DFT results

Compound	Space group	System	Functional	Remark	Substitution energy [eV]
La2PdZn	P2_1/m	point defect Al(Zn), 1 in every 8 substituted	PET-OMat-S (machine-learned potential)	-	0.03
Ru6IrAg	P4/mmm	point defect Cu(Ag), 1 in every 4 substituted	DFT-r2SCAN	-	-0.92
orthorhombic zinc silicon nitride	Pna2_1	point defect Sn(Si), 1 in every 8 substituted	DFT-r2SCAN	-	4.22
LiSrP	P-6m2	point defect La(Sr), 1 in every 8 substituted	optPBE-vdW	doubtful: it includes the strain energy of another functional's geometry	-0.06
SrCaGaSi	Amm2	point defect La(Ca), 1 in every 7 substituted	DFT-HSE06	-	-0.44
YIr2GaSi	P4/nmm	Lu substituting for Y, 1 in 8	DFT-r2SCAN	-	0.15
Y2S2Se	Immm	P substituting for S, 1 in 14	r2SCAN+D3(BJ)-ATM	doubtful: it includes the strain energy of another functional's geometry	3.51
Pd5Ge	C2/m	point defect Pt(Pd) (next to 2 Ge and 9 Pd), 1 in every 30 substituted	BEEF-vdW	doubtful: it includes the strain energy of another functional's geometry	0.12
α-mercuric sulfide	-	point defect Mo(Hg), 1 in every 12 substituted	r2SCAN+rVV10	doubtful	0.89
HfZrSn	P31m	Ti substituting for Hf, 1 in 9	DFT-r2SCAN	-	-0.03
Sc4BiS2	P21/m	Pb substituting for Bi, 1 in 4	DFT-PBEsol	-	0.53
Cu2CdSnTe4	I-42m	Ag substituting for Cu, 1 in 8	DFT-PBEsol	-	0.08
AuCu2Zn	I4/mmm	point defect In(Au), 1 in every 8 substituted	DFT-HSE06	doubtful	0.55
Ag2SnTe3	Fdd2	point defect Cl(Te) (site 1 of 3), 1 in every 12 substituted	DFT (LDA)	doubtful: it includes the strain energy of another functional's geometry	-0.62
4H-tin(IV) sulfide	P6_3mc	point defect Te(Sn), 1 in every 18 substituted	BEEF-vdW	-	1.51
Ca2RhPt3	R-3m	point defect Ir(Pt), 1 in every 12 substituted	r2SCAN+D3(BJ)	-	0.69
Li2O	P42/mnm	P substituting for O, 1 in 8	WC	doubtful: it includes the strain energy of another functional's geometry	6.15
Ca2SnO4	Pbam	Rh substituting for Ca, 1 in 8	DFT-HSE06	doubtful: it includes the strain energy of another functional's geometry	6.32
Mg3Y3PtSi2	P31m	As substituting for Si, 1 in 12	DFT-r2SCAN	-	-1.44
Ni6ZnAl8	R-3	point defect Cd(Al) (11-fold site), 1 in every 16 substituted	DFT-HSE06	-	1.57
HfZrV4	F-43m	Ti substituting for Hf, 1 in 4	PET-OMat-S (machine-learned potential)	-	0.20
L12 AuCu3	Pm-3m	Co substituting for Au, 1 in 8	PET-OMat-S (machine-learned potential)	-	0.94
BaCaGeS4	P2_1/m	point defect Cl(S) (site 1 of 3), 1 in every 16 substituted	DFT-r2SCAN	-	0.21
SrHf3As4	P6_3/mmc	point defect Zr(Hf) (site 2 of 2), 1 in every 18 substituted	SG4	doubtful: it includes the strain energy of another functional's geometry	-0.27